DFT results

* low quartz (silicon(IV) oxide), Si self-interstitial, charge state +4: DFT-r2SCAN (remark: such values missed their lab check; an unsure alignment; the frozen core may make Si's shifts 10 to 20% too large) initial-state Si 2p core-level binding-energy shift relative to the perfect crystal, averaged over 2 atoms 2.3 Å from the defect center 4.75 eV, Si 2p initial-state CLS (binding-energy scale, perfect-crystal reference) of one atom at a distance of 3.2 Å from the defect centre 2.78 eV, Si 2p initial-state CLS (binding-energy scale, perfect-crystal reference) of one atom at a distance of 3.3 Å from the defect centre 2.76 eV, Si 2p initial-state CLS (binding-energy scale, perfect-crystal reference) of one atom at a distance of 4.4 Å from the defect centre 3.45 eV, initial-state Si 2p ΔBE referenced to the defect-free host (1 atom, distance to defect center 4.9 Å, algebraic minimum over 2 nonequivalent sites at that distance) 4.37 eV, initial-state Si 2p core-level shift (CLS, binding-energy scale) from pristine bulk for one atom in the shell 4.9 Å from the defect center, higher in value of the shell's 2 site classes 4.52 eV